First-principles data

HSE06 predicts that zircon-type dysprosium arsenate (remark: doubtful) has a computed bandgap energy of 5.20 eV.
LAK gives a neutral Sn vacancy (site 5 of 5) in Sn5Ge3Si4 (P3m1) (36-atom cell) a computed E_gap (HOMO-LUMO) of 0.000 eV.
PBEsol gives a neutral Cu vacancy in BaCaCuAl (R3m) (28-atom cell, from the pure elements) a defect formation enthalpy ΔH_f of 0.93 eV.
HSE06 gives the neutral nitrogen interstitial in VCr2AlB4 (No. 47) (32-site supercell, all Δμ = 0 relative to the elemental phases) (remark: doubtful: it includes the strain energy of another functional's geometry) a defect formation enthalpy ΔH_f of 0.34 eV.
r2SCAN predicts that Ba2Au4Ga3Sn (C222) has an average DOS within approximately ±0.4 eV of the Fermi level of 0.451 states/eV per atom.
r²SCAN+SOC gives the (11-20) surface of Zr2PtPdGa2 (P-6m2) (4.5 Å film) (remark: doubtful: it includes the strain energy of another functional's geometry) a specific surface energy of 1.74 J m⁻².
HISS predicts that a (110) thin film of Ti2NbRu3 (~9 Å slab cut parallel to the {110} planes of the cubic parent structure) has a vacuum work function of 4.71 eV.
WC predicts that tin incorporated on the gallium sublattice in a sheet of GaAlSe3 (site fraction 1/6) has a total spin magnetic moment of the cell of 1 μB and a maximum local spin moment of 0.244 μB.
vdW-DF-C09 predicts that Sr6Ca6SnSi5 (No. 174) (remark: doubtful: the k-points may have missed a band edge, or a crossing of bands) has a computed bandgap energy of 0.18 eV.
mTASK gives BeCdSSe (No. 156) a CBM effective mass of 0.25 mₑ.
r2SCAN predicts that germanium incorporated on the aluminum sublattice in Al2SiTe (No. 122) (site fraction 1/16) has a cell length a of 5.976 Å, a c-axis lattice parameter of 11.85 Å, an average nearest-neighbor distance at the 4-coordinate dopant site of 2.629 Å and a relative change in volume per atom of 0.060 %.
LDA gives Ca2Ni3P4 (No. 115) an average DOS within approximately ±0.4 eV of the Fermi level of 0.493 states/eV per atom.
LDA predicts that chlorine incorporated on the tellurium sublattice (3-fold site) in a sheet of antimony(III) telluride (site fraction 1/36) (remark: doubtful) has a vacuum work function of 4.45 eV.
PBEsol gives CaPb2Te3 (No. 71) a directionally averaged hole effective mass (harmonic mean) of 0.154 mₑ, a shear modulus (VRH average) of 24.38 GPa, a polycrystalline Young's modulus (Hill) of 61.60 GPa, a ν_H of 0.264 and a longitudinal sound velocity v_l (polycrystalline) of 3.282 km/s.
HSE06 predicts that the (010) surface of Pd5Au4Ag2 (No. 2) (14.5 Å thin film) has a computed bandgap energy of 0.00 eV.
r²SCAN+rVV10+SOC gives neutral interstitial aluminum in Y2ScNiCu2Al3 (No. 38) (36-atom supercell) an average DOS within approximately ±0.4 eV of the Fermi level of 0.571 states/eV per atom.
GFN1-xTB (tight binding) predicts that NbMo3S6Se2 (No. 6) has an average DOS within approximately ±0.4 eV of the Fermi level of 0.414 states/eV per atom.
HSE06 gives the (10-10) surface of La3Ir2PtSn3 (No. 189) (6.5 Å thin film) a computed bandgap energy of 0.00 eV.
PBEsol gives the (100) surface of Co2Ni3Cu2 (I4mm) (6.1 Å film) a computed bandgap energy of 0.00 eV.
HSE06 gives ScRu2Ga2 (P4/mbm) an average DOS within approximately ±0.4 eV of the Fermi level of 0.282 states/eV per atom.
r2SCAN gives a neutral scandium monovacancy in CaScSb (No. 139) (30-atom supercell) an average DOS within approximately ±0.4 eV of the Fermi level of 0.798 states/eV per atom.
r2SCAN predicts that Ba2Au2Al6Si3 (No. 107) has a cell length a of 4.431 Å and a c-axis lattice parameter of 27.41 Å.
HSE06 predicts that rhodium incorporated on the iridium sublattice in LaCuIrGe2 (No. 119) (site fraction 1/5) has an average DOS within approximately ±0.4 eV of the Fermi level of 0.473 states/eV per atom.
r2SCAN predicts that K substituting for Rb in RbNaTa2O6 (P4/mmm) (1 in 4) has a cell length a of 3.989 Å, a c-axis lattice parameter of 7.971 Å, an average nearest-neighbor distance at the 12-coordinate dopant site of 2.838 Å and a relative change in volume per atom of -0.385 %.